Computed values

Q: What does HSE06 ΔSCF on r2SCAN+rVV10 geometries give for a surface Zr atom (bonded to 6 O, and to O of the adsorbate; 1.1 Å below the adsorbate-free surface's top heavy atom) beside intact adsorbed SiMe3(OMe) on clean (-111)-oriented monoclinic ZrO2 surface (adsorbed at a surface density of 0.75 × 10¹⁴ per cm²) (remark: its lab check passed, but had no case like this; its calibration, in a metal, may not carry over; at best metastable, as a reacted form is lower; less sure for a transition metal in a compound)?
A: The Zr 3d5/2 binding energy (referenced to the vacuum level of the adsorbate-free surface, calibrated to one measured line) is 187.07 eV.